Simulation summary

Crystal & Space group & System & Functional & Remark & Result \\
\hline
Ba$_{3}$Si$_{2}$P$_{4}$ & C2/c & conduction-band electrons & r²SCAN + SOC & The undoped crystal's own electrons and holes change the coefficient by 10 μV/K or more up to 10¹⁸ per cm³ at 900 K, and the second set's often at heavier doping and lower temperature too. Those values hang on the gap, and on giving electrons and holes the same relaxation time. r2SCAN usually makes a gap too narrow. HSE06 gives these bands a gap of 1.24 eV & highest power factor over relaxation time (with a coefficient of at least 100 microvolt per K, 300 K) 4.4 ×10¹⁰ W/(m K² s) \\
InP$_{3}$ & R-3m & p-type conduction & r²SCAN + SOC & The undoped crystal's own electrons and holes change the coefficient by 10 μV/K or more up to 10²¹ per cm³ at 300 K, up to 10²¹ at 600 K and up to 10²¹ at 900 K, and the second set's often at heavier doping and lower temperature too. Those values hang on the overlap, and on giving electrons and holes the same relaxation time. r2SCAN can close a real gap. HSE06 gives these bands no gap & highest power factor over relaxation time (300 K) 6.0 ×10¹⁰ W/(m K² s); highest power factor over relaxation time (600 K) 17 ×10¹⁰ W/(m K² s); highest power factor over relaxation time (900 K) 27 ×10¹⁰ W/(m K² s) \\